First-principles data

hydroxylated m-ZrO2(-111) with 4.5 bridging OH/nm², reaction O-[C4H12NSi]* + HfCl4 → O-HfCl3* + [C4H12NSi]Cl* at a full inhibitor layer of bis(dimethylamino)dimethylsilane (bound by SiMe2(NMe2)2 + H* → SiC4H12N* + C2H7N; 2.3 per nm²), less one molecule per cell,, supercell area of 1.33 nm²
functional: r²SCAN+rVV10
d(Si–Cl) of the reacting pair at the TS: 2.20 angstrom
d(Hf–O) of the reacting pair at the TS: 1.95 angstrom
d(Si–O) of the reacting pair at the TS: 2.14 angstrom
d(Hf–Cl) of the reacting pair at the TS: 2.78 angstrom